First-principles data

With DFT-LDA, we obtain for Al<sub>4</sub>RhRu<sub>3</sub>(100) surface (space group I4/mmm) (8.4 Å film) an electron work function of 4.88 eV. Calculations on Hf<sub>9</sub>S<sub>16</sub>Se<sub>2</sub> (space group C2/m) (close pair) with SCAN+rVV10 (remark: doubtful: it includes the strain energy of another functional's geometry) yield a pair interaction energy (negative = attractive) of 0.013 eV. With r2SCAN+D3(BJ), we obtain for I<sub>Br</sub> in AuBr<sub>2</sub>Se<sub>6</sub> (space group P-1) (1 in 6) a substitution energy of 0.17 eV. Calculations on neutral V<sub>Pd</sub> (next to 12 Pd) in AgPd<sub>4</sub> (space group R-3m) (35-atom cell) with DFT (PBEsol) yield an electronic density of states near the Fermi level (within about 0.4 eV) of 1.340 states/eV per atom. With DSH, we obtain for Ge<sub>Si</sub> in HP3-silicon disulfide (1 in 16) a computed largest energy gap near the Fermi level of 4.952 eV and a computed HOMO-LUMO energy gap ΔE<sub>HL</sub> of 4.952 eV. With DFT-LDA, we obtain for neutral Bi<sub>In</sub> (site 2 of 2) in BiIn<sub>3</sub>Te<sub>4</sub> (space group I4/mmm) (32-atom cell, from the pure elements) (remark: doubtful: it includes the strain energy of another functional's geometry) an E<sub>f</sub> of 0.25 eV. Calculations on Ga<sub>6</sub>Sn(101) surface (space group P4/nbm) (9.4 Å film) with r2SCAN meta-GGA yield a ⟨d<sub>NN</sub>⟩ of 2.667 Å, a film thickness measured between the outermost atomic centers of 8.157 Å and a closest atom–atom distance of 2.566 Å. Calculations on As<sub>4</sub>Fe(001) surface (space group C2/m) (18.6 Å film) with SevenNet-l3i5 (machine-learned potential) yield a surface formation energy of 0.74 J m⁻². Calculations on neutral V<sub>H</sub> (1-fold site) in H<sub>4</sub>PtSr<sub>2</sub> (space group I4/mmm) (35-atom cell) with BEEF-vdW yield a cell spin magnetic moment of 0.999 μ_B and a largest atomic spin magnetic moment of 0.278 μ_B. Calculations on Ge<sub>2</sub>ScY (space group Pmc2<sub>1</sub>) with BLYP yield an electronic density of states near the Fermi level (within about 0.2 eV) of 0.508 states/eV per atom. With HSE06 hybrid DFT, we obtain for the (101) surface of Nb2Co2In (space group P4/mbm) (8.4 Å film) (remark: doubtful: it includes the strain energy of another functional's geometry) a surface formation energy of 2.11 J m⁻². With DFT (PBEsol), we obtain for neutral V<sub>Si</sub> (next to 4 Fe) in Fe<sub>3</sub>IrSi<sub>4</sub>Sr<sub>4</sub> (space group P-4m2) (24-atom cell) an electronic density of states near the Fermi level (within about 0.4 eV) of 0.859 states/eV per atom, a spin polarisation near the Fermi level of -11.78 % and a largest atomic spin magnetic moment of 1.436 μ_B. Calculations on the (100) surface of Hf4AlP (space group I422) (16.3 Å film) with HISS (remark: doubtful: it includes the strain energy of another functional's geometry) yield a surface formation energy of 2.63 J m⁻². Calculations on a neutral Ti-on-Al antisite (next to 8 Mn and 6 Ti) in Ti2Mn4Al3 (space group P-3m1) (36-atom cell, from the pure elements) with r2SCAN meta-GGA (remark: doubtful) yield an E<sub>f</sub> of 0.22 eV. Calculations on Hf2VTa6C6 (space group Immm) with r2SCAN meta-GGA yield an avg. distance from V to its 4 NNs of 2.204 Å. With vdW-DF-cx, we obtain for PtRhV<sub>6</sub> (space group Pm-3) an electronic density of states near the Fermi level (within about 0.4 eV) of 1.154 states/eV per atom. With DFT (PBEsol), we obtain for the (110) surface of Ta3Ru4Al (space group P4/mmm) (10.8 Å film) a surface formation energy of 2.53 J m⁻². Calculations on GeMnSc(001) surface (space group I4/mmm) (6.7 Å film) with HSE06 hybrid DFT (remark: doubtful: the cells may be in different spin or electronic states, so their differences needn't come from the stated change) yield a net magnetization of 1.03 μB per atom. Calculations on the (110) surface of RhPt2Al3 (space group P4/mmm) (4.1 Å film) with optB86b-vdW yield an electronic density of states near the Fermi level (within about 0.2 eV) of 0.580 states/eV per atom. Calculations on Pd<sub>13</sub>Rh<sub>2</sub> (space group P-1) with HSE06 hybrid DFT (remark: doubtful: it includes the strain energy of another functional's geometry) yield a formation enthalpy of -0.06 eV atom⁻¹. With r2SCAN meta-GGA, we obtain for Pt substituting for Au (site 4 of 4) in Au4In3Sn3 (space group P3m1) (25% Pt) a unit cell dimension a of 4.459 Å, a unit-cell edge length c of 13.37 Å, a doped-site bond distance d<sub>avg</sub>, averaged over the 8 nearest neighbours of 2.776 Å and a change in average atomic volume of -2.734 %. Calculations on GeK<sub>2</sub>MgS<sub>4</sub> (space group I-42m) with HSE06 hybrid DFT yield a computed bandgap of 4.18 eV. With r2SCAN meta-GGA, we obtain for Ba<sub>2</sub>CuN<sub>2</sub>(100) surface (space group I4/mmm) (8.0 Å film) a surface formation energy of 0.78 J m⁻². Calculations on BaGa<sub>2</sub>Se<sub>4</sub> (space group Cccm) with DFT (PBEsol) yield a θ<sub>D</sub>^el of 195.4 K.